Computed values

r2SCAN gives BiRhO3 (R3c) a per-atom electron population of the occupied O(2p) states of 4.9 and an occupied O 2p band centre relative to the VBM of -4.33 eV.

r2SCAN predicts that TaCoAu (#107) has a per-atom electron population of the occupied Ta(5d) states of 4.1, a DOS-weighted average of E − EF over occupied Ta 5d states of -3.07 eV, a per-atom electron population of the occupied Co(3d) states of 7.8, a DOS-weighted average of E − EF over occupied Co 3d states of -2.15 eV, a per-atom electron population of the occupied Au(5d) states of 9.5 and a DOS-weighted average of E − EF over occupied Au 5d states of -5.77 eV.

r2SCAN gives PON (#145) a per-atom electron population of the occupied P(3p) states of 1.3, an occupied P 3p band centre relative to the VBM of -7.15 eV, a per-atom electron population of the occupied O(2p) states of 4.8, an occupied O 2p band centre relative to the VBM of -5.00 eV, a per-atom electron population of the occupied N(2p) states of 4.4 and an occupied N 2p band centre relative to the VBM of -2.82 eV.

r2SCAN gives Mg2PdGa6 (C2/m) a per-atom electron population of the occupied Pd(4d) states of 9.3, a DOS-weighted average of E − EF over occupied Pd 4d states of -3.94 eV, a per-atom electron population of the occupied Ga(4s) states of 1.1, a DOS-weighted average of E − EF over occupied Ga 4s states of -6.47 eV, a per-atom electron population of the occupied Ga(4p) states of 2.3 and a DOS-weighted average of E − EF over occupied Ga 4p states of -4.02 eV.